When a neutral oxygen vacancy defect (site 5 of 7) in triclinic PbFe₂P₄O₁₄ (P1̄) (42-atom cell) is calculated with r²SCAN (remark: not the ground state), the net μ_spin per cell is 20 μB and the maximum site-projected spin moment is 4.130 μB.
When a neutral hafnium vacancy defect (site 1 of 2) in orthorhombic Hf₂TiGeO₈ (Pmmm) (36-atom cell) is calculated with r²SCAN (remark: doubtful), the net μ_spin per cell is 4 μB and the maximum site-projected spin moment is 0.616 μB.
We ran Hartree-Fock on a hafnium dopant on a copper site in orthorhombic Cu₂CdSiS₄ (Pmn2₁) (1 in 8) and found that its net μ_spin per cell is 1 μB and its maximum site-projected spin moment is 0.547 μB.
When a neutral Sr vacancy in Cs2SrCdCl6 (Fm-3m) (40-atom cell) is calculated with r²SCAN+D4, the net μ_spin per cell is 1.998 μB and the maximum site-projected spin moment is 0.166 μB.
We ran DD-RSH-CAM on Sn substituting for Ta in Ta2O5 (Pmmn) (12.5% Sn) (remark: doubtful) and found that its net μ_spin per cell is 1 μB.
When a neutral magnesium vacancy defect in orthorhombic ordered Mg₀.₅Hg₀.₅S (Pmc2₁) (32-atom cell) is calculated with GGA-PBEsol (remark: doubtful: the moment doesn't fit the electron count, so bands are partly filled on this k-mesh), the net μ_spin per cell is 0.678 μB and the maximum site-projected spin moment is 0.070 μB.
When a neutral Mo-on-Te antisite in Mo2Se3Te (R3m) (24-atom cell) is calculated with r²SCAN, the net μ_spin per cell is 2 μB and the maximum site-projected spin moment is 1.896 μB.
We ran mBJ on an antimony dopant on a germanium site in tetragonal GeS₂ (I4̄2d) (1 in 16) and found that its net μ_spin per cell is 1 μB and its maximum site-projected spin moment is 0.169 μB.